amorphous SiOₓ with x = 1.75 (modelled as Si40O70), reaction Si-O + HCl → Si-Cl + H-O of one molecule with one Si-O bond, at one 1.64 Å bond picked for a low product, with the attacked Si bonded to 3 O and 1 Si, and the leaving O to 2 Si at an angle of 139° to the bond | transition-state theory on r²SCAN+rVV10 (remark: not checked against measurements; the glass is a bond-switching model; rough, as the saddle's unstable mode wasn't resolved; no tunnelling or back reaction) | log10 prefactor (s⁻¹, incl. ZPE term, 25 °C): 12.5 | log10(k/s⁻¹) at 400 °C, with the molecule already next to the bond: 8.8 | log10 per-bond rate (s⁻¹, equilibrated with 1 bar of gas, 400 °C): -3.9 | log10 prefactor (s⁻¹, incl. ZPE term, 400 °C): 12.4 | log10(k/s⁻¹) at 900 °C, with the molecule already next to the bond: 10.2 | log10 per-bond rate (s⁻¹, equilibrated with 1 bar of gas, 900 °C): -0.1